Computed values

At the DFT (r2SCAN) level, Mg<sub>4</sub>CaSr<sub>3</sub>O<sub>8</sub> [Pm, #6] shows a mean distance from the Mg site to its 4 nearest neighbours of 2.060 Å.
At the DFT (PBEsol) level, SnIn<sub>3</sub>Sc<sub>3</sub>Se<sub>8</sub> [R-3m, #166] shows a density of 5.335 g/cm³, a mean distance to the nearest neighbour of 2.777 Å, a lattice constant a of 7.780 Å, a lattice constant c of 21.91 Å and a mean distance from the Sn site to its 6 nearest neighbours of 2.761 Å.
According to DFT-LDA, InBiS<sub>3</sub> [R3m, #160] has a hole mass (harmonic mean over directions) of 0.796 m_e.
According to DFT (PBEsol), GaFeCr<sub>2</sub>N [P4/mmm, #123] has a net magnetic moment of 0.3 μB per atom.
At the DFT (r2SCAN) level, VTaHf<sub>5</sub>C<sub>3</sub> [P3m1, #156] (P = 1.5 GPa) shows a change in volume of -1.074 %.
According to TM, molybdic oxide (MoO<sub>3</sub>) [P6/mmm, #191] has a density of states within about 0.2 eV of the Fermi level of 0.173 states/eV per atom and a mean Fermi velocity of 6.154 10⁵ m/s.
According to PET-OMat-S (machine-learned potential), Zn<sub>2</sub>Ag<sub>3</sub>CuSr<sub>4</sub> [Cm, #8] (under biaxial strain of +1% in the (001) plane) has a volume of 28 Å³ per atom.
At the DFT (r2SCAN) level, LaPdSi2 [Cmcm] (+1.5% biaxial strain in the (001) plane) shows a volume of 20 Å³ per atom.
According to DFT (PBEsol), Sc<sub>2</sub>Y<sub>6</sub>O [Fm-3m, #225] has a Poisson's ratio (Hill average) of 0.329.
At the RS-DDH level, Ca<sub>3</sub>BaS<sub>4</sub> [P4/mmm, #123] (cell parameters taken from BaSr<sub>3</sub>S<sub>4</sub>) shows a calculated band gap of 3.8 eV.
At the DFT-LDA level, Bi4 S1 Se1 Te4 [Cm] shows a mean electron effective mass of 0.14 electron masses.
At the rVV10 level, Hf<sub>3</sub>Te<sub>2</sub> [I4/mmm, #139] (under biaxial strain of +2.4% in the (001) plane) shows a volume of 26 Å³ per atom.